DFT results

At the r2SCAN level, C54-TiSi$_2$(311)//Si(111) interface, B on Si site (1.3×10¹⁴ atoms/cm²) (remark: another sort of site lies lower; a nearly equal site gives another shift; the contact is strongly strained; a lone dopant may differ; an idealized interface; this method failed its lab check) shows an energy difference ΔE for Si-site substitution in bulk-like Si, measured from the main interface site of 0.74 eV, an energy for Si-site substitution in the sixth atomic plane of Si with respect to the main interfacial site of 0.54 eV, an energy for Si-site substitution in the third atomic layer of Si with respect to the main interfacial site of 0.12 eV, a solute energy relative to the main interface site (Si site, second atomic layer on the Si side) of 0.05 eV, an energy change on moving the impurity from the main interface site to a substitutional site in the first silicon atomic layer of 0.00 eV and a −E$_{seg}$ for a dopant on the Si site in bulk C54-TiSi$_2$, with E$_{seg}$ = E(main interface site) − E(bulk) of 1.63 eV.
According to HSE06, Si in place of Ga at the interface of Au(001) on GaAs(001) (1.56×10¹⁴ per cm²) (remark: a lone dopant may differ; an idealized interface; the same calculation in r2SCAN failed its lab check on Si and Ge) has an E$_{rel}$ (Ga site, GaAs interior, main interface site = 0) of 1.12 eV, an energy of the impurity replacing Ga in the third atomic layer of GaAs with respect to the main interface site of 0.28 eV and a ΔE vs. main interface site (Ga site, GaAs atomic layer 1) of 0.00 eV.
At the HSE06 level, Sb substituting for Si at the TiSi(001)/Si(111) interface (1.95×10¹⁴ atoms/cm²) (remark: the contact is strongly strained; an idealized interface; the same calculation in r2SCAN failed its lab check) shows an energy difference ΔE for Si-site substitution in bulk-like Si, measured from the main interface site of 1.01 eV, an energy for Si-site substitution in the third atomic layer of Si with respect to the main interfacial site of 0.73 eV, an energy change on moving the impurity from the main interface site to a substitutional site in the first silicon atomic layer of 0.00 eV and an E$_{rel}$ (Si site, TiSi interior, main interface site = 0) of 1.06 eV.
At the r2SCAN level, B substituting for Si at the NiSi(010)/Si(001) interface (1.69×10¹⁴ atoms/cm²) (remark: an idealized interface; this method failed its lab check) shows an E$_{rel}$ (Si site, NiSi interior, main interface site = 0) of 1.42 eV.
At the HSE06 level, H as an interstitial at the interface of NiSi0.5Ge0.5(010) on Si0.5Ge0.5(001) (1.62×10¹⁴ per cm²) (remark: another sort of site lies lower; a nearly equal site gives another shift; an idealized interface; the same calculation in r2SCAN failed its lab check) shows an energy of an interstitial in bulk Si$_{0.5}$Ge$_{0.5}$ relative to the main interface site of 1.27 eV, a ΔE vs. main interface site (Si site, NiSi$_{0.5}$Ge$_{0.5}$ atomic layer 1) of -0.27 eV, an energy difference, interfacial interstitial minus principal interface site of 0.00 eV and an energy of an interstitial in bulk NiSi$_{0.5}$Ge$_{0.5}$ relative to the main interface site of 0.41 eV.
At the r2SCAN level, In substituting for Si at the ZrSi$_2$(010)/Si(001) interface (1.69×10¹⁴ atoms/cm²) (remark: the contact is strongly strained; an idealized interface; this method failed its lab check) shows an energy difference ΔE for Si-site substitution in bulk-like Si, measured from the main interface site of 0.83 eV, an E(Si site, 7th Si atomic layer) − E(main interface site) of 0.80 eV, an energy for Si-site substitution in the third atomic layer of Si with respect to the main interfacial site of 0.42 eV, a solute energy relative to the main interface site (Si site, second atomic layer on the Si side) of 0.23 eV, an energy change on moving the impurity from the main interface site to a substitutional site in the first silicon atomic layer of 0.42 eV and an energy at the Si site in the second atomic layer of ZrSi$_2$ relative to the main interface site of 0.00 eV.
At the HSE06 level, an interstitial H atom at the GaAs-on-Ge(110) interface (1.46×10¹⁴ atoms/cm²) (remark: another sort of site lies lower) shows an energy difference, interfacial interstitial minus principal interface site of 0.00 eV.
According to HSE06, interfacial carbon impurity on silicon lattice sites, NiSi$_2$(110) on Si(110) (1.59×10¹⁴ atoms/cm²) (remark: another sort of site lies lower; an idealized interface; the same calculation in r2SCAN failed its lab check) has an energy difference ΔE for Si-site substitution in bulk-like Si, measured from the main interface site of 0.30 eV, an energy for Si-site substitution in the third atomic layer of Si with respect to the main interfacial site of 0.20 eV, a solute energy relative to the main interface site (Si site, second atomic layer on the Si side) of 0.00 eV and an E$_{rel}$ (Si site, NiSi$_2$ interior, main interface site = 0) of 2.95 eV.